C$_{12}$H$_{14}$N$_{2}$NiO$_{8}$ (space group P$\bar{1}$) by r2SCAN+rVV10 -> avg. Bader charge (N) -1.31 e, avg. Bader charge (H) 0.42 e, avg. Bader charge (Ni) 1.34 e, avg. Bader charge (C) 0.46 e, avg. Bader charge (O) -1.26 e